DFT (r2SCAN) gives a neutral Vac$_{V}$ center (site 1 of 2) in rubidium vanadium selenide RbVSe$_{2}$ [Fddd] (cell size N$_{atoms}$ = 32) (remark: doubtful) a DOS near E$_{F}$ (about ±0.4 eV) of 0.344 states/eV per atom, a spin polarization around the Fermi energy of 26.05 %, a net spin magnetization integrated over the cell of 6.183 μB and a highest spin moment of any atom of 1.816 μB.

DFT (r2SCAN) gives Ru substituting for Rh in Rh [Fm-3m] (1 in 27) a DOS near E$_{F}$ (about ±0.4 eV) of 1.304 states/eV per atom.

DFT (r2SCAN) gives a (110) slab of rubidium magnesium cadmium fluoride Rb$_{2}$MgCdF$_{6}$ [Fm$\bar{3}$m] (9.0 Å thin film) a valence band maximum below the vacuum level of 7.28 eV.

hybrid DFT (HSE06) gives an intermetallic IrRh$_{8}$(001) slab [I4/mmm] (5.7 Å thin film) a calculated E$_{gap}$ of 0.00 eV.

DFT-PBEsol gives a Nb$_{Zr}$ center in intermetallic HfZrMoZn [P4mm] (1-in-8 replacement) a DOS near E$_{F}$ (about ±0.4 eV) of 0.819 states/eV per atom.

DFT (r2SCAN) predicts that a 2D form of scandium bismuth telluride ScBiTe$_{3}$ [R3m] (number of layers: 1) (remark: doubtful) has a valence band maximum below the vacuum level of 6.17 eV.

hybrid DFT (HSE06) gives Mg$_{6}$SeTe$_{5}$ [C2/m] (remark: doubtful) a reciprocal of the direction-averaged inverse hole effective mass of 0.534 m_0.

HSE06+D3(BJ) gives a 2D form of GeInS$_{3}$ [C2/m] (layer count 2) a calculated E$_{gap}$ of 1.58 eV.

Stillinger-Weber (force field) predicts that Cd$_{3}$Hg$_{2}$SeTe$_{4}$ [Cm] has an average volume per atom of 32.5 Å3/atom.

DFT (r2SCAN) predicts that intermetallic SrAu$_{4}$CuGa$_{2}$ [R$\bar{3}$m] has an a-axis lattice constant of 4.402 Å and a cell length c of 27.97 Å.

SevenNet-l3i5 (machine-learned potential) predicts that a Br$_{S}$ center (next to 4 Ba and 2 La) in barium lanthanum sulfide Ba$_{5}$La$_{3}$S$_{8}$ [R$\bar{3}$m] (1-in-16 replacement) has a substitution energy E$_{sub}$ of 1.16 eV.

BEEF-vdW gives an As$_{P}$ center (9-fold site) in magnesium cobalt phosphide MgCo$_{6}$P$_{4}$ [P$\bar{6}$m2] (1-in-12 replacement) a substitution energy E$_{sub}$ of 1.39 eV.